Simulation summary

Si1 Ti1, thin (110)-oriented layer, thickness ~7 Å, N replacing the outermost Si atoms
functional: GGA-PBE
mean nearest-neighbour (NN) spacing: 2.167 Å
thickness between the outermost atoms: 4.499 Å
substituent–host NN distance in the slab: 1.967 Å

Ga1 O3 Sc1 in R32, No. 155
functional: GGA-PBEsol
a-axis lattice constant: 5.154 Å
unit-cell parameter c: 13.93 Å